crystal	case	functional	remark	L-valley energy relative to the conduction band minimum in the undoped host [eV]	dopant-induced change in the L-valley offset from the conduction band edge [eV]	conduction valley offset ΔEΓ from the band edge (undoped host) [eV]	Γ-valley energy relative to the conduction band edge (doped minus undoped) [eV]
AlSb (F-43m) at a substitutional Te doping level of 5.4×10²⁰ cm⁻³ (Sb-site dopant fraction x = 3.12%)	regular array of uncharged dopant atoms, r2SCAN+rVV10-optimized cell of the undoped host, spin-orbit effects omitted	TASK on r2SCAN geometries	not checked against measurements	0.373	0.014	0.956	-0.025